- ZnAl2SnN4 in I-42m: DFT-HSE06 calculated energy gap 2.92 eV